Calculated properties

amorphous-phase InGaZnO₄, O atom (bonded to 1 In and 2 Zn; 3.32 Å from the defect) at an O vacancy (charge +2; the missing O was bonded to 4 Zn; nearest metals Zn at 2.3 Å, Zn at 2.4 Å, Zn at 2.4 Å, Zn at 3.3 Å and Zn at 3.4 Å)
functional: r²SCAN
remark: such values missed their lab check; a learned potential made the glass; the sign means little, as η is near 1
¹⁷O quadrupolar coupling constant C_Q: 4.20 MHz
η (EFG): 0.91

Ga-Zn-O in the amorphous phase (Ga:Zn at. ratio 5:1), O atom (neighbours Ga at 1.88 Å (which has 4 O), Ga at 1.89 Å (4 O), Ga at 1.91 Å (4 O)), pristine, quenched model 5, 1 eV broadening, energies calibrated against the measured ZnO peak
functional: r²SCAN with a full core hole
remark: such values missed their lab check; a learned potential made the glass
O K-edge absorption onset at a cross section of 0.25 Mb: 533.28 eV
O K-edge XAS centroid (528–548 eV): 538.58 eV
energy of the 1st of 3 peaks in the oxygen K-edge X-ray absorption spectrum: 535.2 eV
energy position of oxygen K-edge XANES peak 2 of 3: 538.4 eV
energy position of peak 3 of 3 in the O K-edge absorption spectrum: 545.4 eV

alpha-cristobalite SiO₂ (101) surface carrying 4.9 × 10¹⁴ single silanols/cm², band of the Si-O stretch of O bonded to Hf and Si (mixed with the Hf-O stretch of O bonded to Hf and Si; one mode per cell) at the reacting site before the step O-Hf(OMe)3* → O-HfH(OMe)2* + H2C=O (earlier: Hf(OMe)4 monomer binds at O-H and loses OMe as MeOH), simulation cell of 1.6 nm²
functional: GGA-PBEsol
remark: not checked against measurements
out-of-plane IR intensity per cell: 460 km/mol

sapphire (alumina), La–F defect pair (La_Al–F_O), charge 0, spin 1/2, about C1 symmetry, nucleus: Al with 5 O at 1.78 to 2.07 Å, 2.79 Å from the atom with the most spin
functional: PBEsol on HSE06 geometries
remark: this charge is never the stable one; the sign means little, as η is near 1
²⁷Al nuclear quadrupole coupling constant (NQCC): -4.48 MHz

an extra C atom in amorphous Ta36Si14N50, mean over cells, without zero-point energy
functional: r²SCAN
remark: not checked against measurements; a cell of the glass isn't fully settled; a most stable site has a host atom moved to another place, and a lower one may have been missed; a learned potential made the glass
per-atom solution energy at the ground-state site, relative to diamond: -0.27 eV

cobalt (Co) (Fm3̄m), atomic F_ads on the (111) face, unreconstructed stepped (332) surface, 11.3 Å wide terraces, close-packed B steps with triangular microfacets, F adsorbed in fcc hollows at the terrace center every 7.3 Å parallel to the step, each bound to 3 terrace Co
functional: r²SCAN+rVV10 on rescaled PBEsol geometries
F magnetic moment: 0.1 μ_B

disilicon dinitride oxide (Si₂N₂O) (Cmc2₁), (010)-oriented surface, sinoite, axes c < b < a, 1×1 relaxed cell, 16.5 Å slab, cut where adjacent atomic planes are 1.37 Å apart, N outermost at both surfaces, for the O atom 0.93 Å below the outermost atom
functional: r²SCAN
vertical shift from the bulk lattice site (positive towards the vacuum): 0.00 angstrom
in-plane shift Δr_∥ from the bulk lattice site: 0.18 angstrom
Bader charge: -1.65 e
closest O-Si contact: 1.629 angstrom

C diffusion along the coincidence interface of Rh(111) with Ta-terminated WC-type TaN(0001), 16:13 lattice match, 13.9° rotation, strains of 1.5% and 1.5% in TaN
functional: RPBE
remark: the same calculation in r2SCAN missed its lab check; an idealized interface; metastable, as the host can rebuild around the defect
energy of the segregated solute minus that at its most stable site in bulk Rh: -0.68 eV

AlH(CH₃)₂* → Al(CH₃)₂* + H* on Al₃Sc(111) (Al/Sc-terminated) with 2.5 nm⁻² of preadsorbed acetylacetonate, 2.03 nm² cell, acac: acetylacetonate
functional: optB88-vdW//rev-vdW-DF2
remark: this method puts whole depositions too far uphill
energy change of the surface reaction, each species adsorbed on its own: -0.74 eV

gaseous VO(NH2)2, name: diamidooxovanadium
functional: binary-encounter-Bethe (BEB) theory on G0W0 levels//ωB97X-D3(BJ)
remark: not checked against measurements
total ionization cross section at an incident electron energy of 10 eV: 0.0615 Å²
total ionization cross section at an incident electron energy of 12 eV: 0.531 Å²
total ionization cross section at an incident electron energy of 15 eV: 1.80 Å²
total ionization cross section at an incident electron energy of 20 eV: 4.11 Å²
total ionization cross section at an incident electron energy of 30 eV: 7.32 Å²
total ionization cross section at an incident electron energy of 50 eV: 10.2 Å²

clean InN(11-20), reaction Ga(C2H5)3(g) → Ga(C2H5)2* + C2H5* (dissociative adsorption; Ga(C2H5)2 goes to the N atom and C2H5 to the In atom) at two bonded surface atoms (bare In and bare N), 1.40 nm² cell
functional: transition-state theory on ωB97M-V//r²SCAN+rVV10
remark: r2SCAN+rVV10 missed its lab check on barriers
log₁₀ of the first-order rate constant for reaction from the adsorbed state, in s⁻¹, at 400 °C: 10.9
log₁₀ of the first-order rate constant for reaction from the adsorbed state, in s⁻¹, at 550 °C: 11.3
log₁₀ of the first-order rate constant for reaction from the adsorbed state, in s⁻¹, at 700 °C: 11.5

ZB ZnO containing 8.33% sodium and 8.33% gallium (cation basis), cell and ions relaxed to zero stress, single Zn₄₀Na₄Ga₄O₄₈ SQS cell
functional: LDA
remark: not checked against measurements
energy above the wurtzite phase: -0.3 meV per formula unit

bare rhodium (111) substrate, band of the antisymmetric C-H stretch of CH3 bonded to Al and Rh (2 modes per cell) at the reacting site before the step Cl* + AlMe2* → AlMe2Cl (earlier: AlMe2Cl monomer dissociates at its bond to Cl), simulation cell of 1.0 nm²
functional: rev-vdW-DF2
remark: not checked against measurements
out-of-plane IR intensity per cell: 0.0 km/mol

F on O's site in amorphous In-Ga-Zn oxide (In:Ga:Zn = 2:3:1), at an O site originally bonded to Ga at 1.86 Å, Ga at 1.87 Å, In at 2.30 Å
functional: r²SCAN
remark: a learned potential made the glass; not checked against measurements; one site in one model; includes a lasting rearrangement of the glass
Fermi level, counted upwards from the conduction band minimum, at which the ion takes two electrons and parts into a neutral O vacancy and a distant ion (charge +1): 0.79 eV

zinc-blende ZnS (F4̄3m), H–Al defect pair (Hᵢ–Al_Zn), lowest-energy configuration for each charge state
functional: HSE
remark: the pair may not be bound; not checked against measurements
formation enthalpy change ΔH_f of the defect (q = +2, E_F = E_VBM) at -1.5% hydrostatic volumetric strain: 132 meV
formation enthalpy change ΔH_f of the defect (q = +2, E_F = E_VBM) at +1.5% hydrostatic volumetric strain: -130 meV
ΔE_f at +2% biaxial strain in the (001) plane, lowest-energy defect orientation, q = +2, E_F = E_VBM: 11 meV
formation energy at -1% strain under [110] uniaxial stress relative to the unstrained crystal, charge state +2, energetically most favourable orientation, Fermi level at the valence band maximum: 110 meV
formation energy at +1% strain under [110] uniaxial stress relative to the unstrained crystal, charge state +2, energetically most favourable orientation, Fermi level at the valence band maximum: -10 meV

bare anatase TiO2(101), In atom (bonded to 3 C, and to O of the surface) of intact adsorbed InMe3, coverage 0.86 per nm²
functional: r²SCAN+rVV10
distance from In to its nearest bonded C neighbour: 2.16 angstrom
d_max(In–C): 2.19 angstrom
interatomic distance of the In-O bond (adsorbate to substrate): 2.35 angstrom
vertical distance above the highest heavy atom of the adsorbate-free surface: 2.2 angstrom

Ga-Zn-O in the amorphous phase (Ga:Zn at. ratio 1:5), Zn atom (bonded to 4 O at 1.90 to 2.03 Å), non-defective cell, melt-quench realization 5
functional: r²SCAN
remark: such values missed their lab check; a learned potential made the glass; the sign means little, as η is near 1
⁶⁷Zn quadrupole coupling constant (C_Q): 17.9 MHz
η (EFG): 0.96

In-Zn-O in the amorphous phase (In:Zn at. ratio 2:1), O atom (bonded to 4 In; 3.54 Å from the defect) at an O vacancy (charge +2; the missing O was bonded to 2 In and 2 Zn; nearest metals Zn at 2.1 Å, In at 2.4 Å, Zn at 2.5 Å, In at 2.7 Å and In at 3.2 Å)
functional: LAK on r²SCAN geometries
remark: such values missed their lab check; a learned potential made the glass; the sign means little, as η is near 1
¹⁷O quadrupolar coupling constant C_Q: -2.01 MHz

gaseous PHF, name: fluorohydridophosphorus
functional: binary-encounter-Bethe (BEB) theory on G0W0 levels//ωB97X-D3(BJ)
remark: not checked against measurements
total ionization cross section at an incident electron energy of 10 eV: 0.0381 Å²
total ionization cross section at an incident electron energy of 12 eV: 0.240 Å²
total ionization cross section at an incident electron energy of 15 eV: 0.760 Å²
total ionization cross section at an incident electron energy of 20 eV: 1.69 Å²
total ionization cross section at an incident electron energy of 30 eV: 3.22 Å²
total ionization cross section at an incident electron energy of 50 eV: 4.50 Å²

a layer of atomic H on the Ru(10-10) surface, 14.4 H atoms/nm²
functional: r²SCAN+rVV10 on rescaled rev-vdW-DF2 geometries
remark: the same calculation in rev-vdW-DF2 missed its lab check on pure metals
mean adsorption energy per adsorbed H atom w.r.t. ½ H₂ in the gas phase, negative if exothermic: -0.61 eV

hydroxylated wurtzite ZnO(0001) with 5.6×10¹⁴ cm⁻² bridging OH groups, reaction OH* + H2O2 → OOH* + H2O (surface group's replacement), surface supercell of 1.08 nm²
functional: r²SCAN+rVV10
remark: the polar slab has an unscreened field; the product isn't quite the equation's
zero-point energy correction to the reaction energy from the separated reactants to the separated products: -0.03 eV

alpha-tin monoxide, vacancy–N defect pair (Va_O–N_O), charge +1, atom: N with 4 Sn at 2.15 to 2.24 Å, part of the defect
functional: r²SCAN ΔSCF
remark: such values missed their lab check
N 1s XPS chemical shift vs. N on the O site (q = -1): 0.62 eV
initial-state contribution to the N 1s core-level shift relative to substitutional N on the O site in charge state -1: 0.74 eV
final-state component of the N 1s CLS (vs. N_O with q = -1): -0.12 eV

GaAs(110) with OH on every surface Ga and H on every surface As, one per atom, reaction O-H* + WF6 → O-WF5* + HF (first ligand exchange), surface supercell of 1.35 nm²
functional: transition-state theory on RPBE//r²SCAN+rVV10
remark: r2SCAN+rVV10 missed its lab check on barriers
log10 of the rate in s⁻¹ per unoccupied site for gas-phase reactant at 1 Torr crossing the barrier at 100 °C: -16.0
log10 of the rate in s⁻¹ per unoccupied site for gas-phase reactant at 1 Torr crossing the barrier at 200 °C: -12.6
log10 of the rate in s⁻¹ per unoccupied site for gas-phase reactant at 1 Torr crossing the barrier at 300 °C: -10.4
log10 of the rate in s⁻¹ per unoccupied site for gas-phase reactant at 1 Torr crossing the barrier at 400 °C: -8.9

reaction Al(CH3)3* → Al(CH3)2* + CH3* on Al-terminated θ-CuAl2(001) precovered with 2.2 Me-amd per nm², 1.83 nm² cell, Me-amd: N,N'-dimethylacetamidinate
functional: harmonic transition-state theory on RPBE//rev-vdW-DF2
remark: the layer has a lower arrangement that the search missed
log10 of the reverse rate constant in s⁻¹ at 300 °C, per site at unit coverages: 4.7
log10 of the unblocked reaction probability per gas-surface encounter at 300 °C (no blocking by the layer): -14.8

tungsten disilicide (WSi₂) (I4/mmm), interstitial vanadium atom
functional: r²SCAN
remark: not checked against measurements; may not be converged with the cell's size
V defect formation energy (reference: elemental bulk V): 6.50 eV

C diffusion along the Cu(111)/W(110) coincidence interface, 10:8 interface supercell, azimuthal rotation 5.3°, misfit strain of -0.3% and -2.3% taken up by W
functional: RPBE
remark: the same calculation in r2SCAN missed its lab check; an idealized interface
carbon interstitial migration energy in the [1̄01] direction: 1.12 eV
carbon interstitial migration energy in the [12̄1] direction: 1.10 eV

rearranged form of bare monoclinic HfO2(001), then modified (added HCl: 0.9 per nm²), recoil ejection of H from the surface, kick along the outward normal to the H atom, which has 1 H-O bond to the surface and is outermost, 1.06 nm² cell at 0 K
functional: r²SCAN molecular dynamics
remark: not checked against measurements
outward kinetic energy of escaped hydrogen (estimated, 5.566 eV recoil): 0.14 eV
outward kinetic energy of escaped hydrogen (estimated, 7.735 eV recoil): 2.36 eV

non-crystalline In–Ga–Zn oxide with [In]:[Ga]:[Zn] = 1:1:2, O atom (bonded to 2 In and 2 Zn; 2.94 Å from the defect) at interstitial H (charge -1; as H on metal; nearest metals Ga at 1.7 Å, In at 1.9 Å, Zn at 2.8 Å, Zn at 2.9 Å and Zn at 3.2 Å)
functional: r²SCAN
remark: such values missed their lab check; a learned potential made the glass; usually not the lowest form at this charge
¹⁷O quadrupolar coupling constant C_Q: -2.44 MHz
η (EFG): 0.51

3C-silicon carbide, C-site Br, q = +1, without phonon-carrier scattering
functional: HSE06 (partly with r²SCAN force constants) + T-matrix and Boltzmann transport
remark: the same calculation in r2SCAN missed its lab check on dopants that give free carriers; the defect's scattering is probably a little low; may not be converged in the phonon mesh; rough, as it's largely extrapolated to long waves; from a small supercell, whose images affect the defect strongly
k_L (300 K, defect conc. 1e21 cm⁻³): 75.6 W/m-K

β-Si₃N₄(101̄0) functionalized with NH₂ at 4.5/nm² and NH at 4.5/nm², band of the rock of NH2 bonded to Si (the lower in wavenumber of 2 such; one mode per cell) at the reacting site after the step N-H* + Hf(NMe2)4 → N-Hf(NMe2)3* + HNMe2, simulation cell of 1.3 nm²
functional: GGA-PBEsol
remark: not checked against measurements; the product may have lower forms; rough, from few k-points
in-plane infrared intensity I_x + I_y per cell: 200 km/mol

O diffusion along a Σ9 symmetric tilt grain boundary in bcc Nb with (114) boundary plane and [11̄0] tilt axis
functional: RPBE
remark: the same calculation in r2SCAN missed its lab check
energy of the segregated solute minus that at its most stable site in bulk Nb: 0.04 eV

silicon carbodiimide nitride (Si₂CN₄) (Aea2), Si-site Zn, Δμ_i = 0 for all elements, relative to the elemental phases
functional: rev-vdW-DF2 with HSE06 band edges
remark: not checked against measurements
formation energy (E_F = E_g/2): 3.56 eV
stable charge state q at midgap E_F: -2 e